Ni₃Pt₄Al₂ (C2/m, monoclinic) by r2SCAN + spin-orbit coupling → Al orbital magnetic moment (spin quantization axis along [1 0 −0.97]) -0.002 μB, Al orbital magnetic moment (spin quantization axis along [0.95 0 1]) -0.002 μB
Ba₆Sc₂Al₄O₁₅ (P2/c, monoclinic), antisite Sc on the Al sublattice (Sc_Al), at (0.25, 0.25, 0.05), Wyckoff 4g, synthesis conditions most conducive to this defect by r2SCAN with HSE06 band edges (remark: further charges may be stable) → formation energy at the VBM for charge state 0 0.48 eV
a-Sb₃₇Se₆₃ by r2SCAN+rVV10 → average coordination number Z 2.475
Rb₂OsCl₆ (I4/mmm, tetragonal) by r2SCAN+rVV10 → magnitude of e²qQ/h at the Os site 729 MHz, highest pure quadrupole resonance frequency of osmium 364 MHz
rhombohedral CuAlO₂(11-20) on SiO₂(101) [P4₁2₁2] by r2SCAN+rVV10 → ideal work of separation 1.83 J m-2, interface dipole potential step ΔV -0.59 eV
Ti₃SnO₈ (Immm, orthorhombic), O vacancy (V_O), 4i position, fractional coordinates 0, 0, 0.31 by DD-RSH-CAM (remark: further charges may be stable; By its imaginary polar vibration the perfect crystal would distort at 0 K, and these numbers are for the undistorted form) → charge-state transition level (2+/+) under the CBM 0.52 eV
CaYNiS₃ (Cmcm, orthorhombic) by r2SCAN + spin-orbit coupling → orbital contribution to the Y magnetic moment with spins oriented along the c axis -0.001 μB, orbital magnetic moment of yttrium with spins along the a axis -0.002 μB, orbital magnetic moment of nickel with spins along the a axis 0.096 μB
Ti₂CuAu₂ (C2/m, monoclinic) by DFT (r2SCAN) → EFG asymmetry parameter η at the Cu site 0.43
Ca3Ge3Mo2O12 (Ia-3d), at 300 K by r2SCAN+U → cutoff frequency for 50% of the phonon heat transport in 100 nm grains 83 cm⁻¹, cutoff frequency for 90% of the phonon heat transport in 100 nm grains 200 cm⁻¹
TlCoFe₂Cl₈ (P-1, triclinic) by hybrid DFT (HSE06) → maximum absolute site-projected moment within Fe spheres 4.05 μB, maximum absolute site-projected moment within Co spheres 2.67 μB, maximum absolute site-projected moment within Cl spheres 0.19 μB
Hf₈C₂O (C2/m, monoclinic) by DFT (r2SCAN) → elastic tensor component C46 0.1 GPa
Y₅Al (P4/mmm, tetragonal) by DFT (r2SCAN) → universal anisotropy 1.3